Computed values

| Crystal | Case | Theory | Remark | Result |
|---|---|---|---|---|
| amorphous InGaZnO4 | Ga atom (bonded to 5 O at 1.82 to 2.01 Å), defect-free, quenched sample 8 | HSE06 on r2SCAN geometries | such values missed their lab check; a learned potential made the glass | ⁷¹Ga C_Q 30.0 MHz |
| single antimony solute atom on a substitutional site 2.2 Å below the (0001) surface of titanium | - | r2SCAN+rVV10 on rescaled rev-vdW-DF2 geometries | the same calculation in rev-vdW-DF2 missed its lab check on pure metals; magnetic, but relaxed without spin; reference state: magnetic, but relaxed without spin | seg. energy (ref. like site at depth 4.5 Å, negative favors this site) 0.40 eV |
| gaseous BCl2(NCO) | name: dichloro(isocyanato)borane | B2GP-PLYP-D3(BJ)//ωB97X-D3(BJ) | not checked against measurements | vertical ionization energy 11.76 eV; first adiabatic ionization energy 11.21 eV; adiabatic EA 0.51 eV; vertical detachment energy of the anion 1.66 eV |
| aqueous [SnCl2(OH)]⁻ ion | singlet trigonal-pyramidal species | ωB97M-V/SMD//B3LYP-D4 with no outer waters | - | WBI of the Sn-Cl bond 0.61; Wiberg index for the tin–hydroxide bond 0.62 |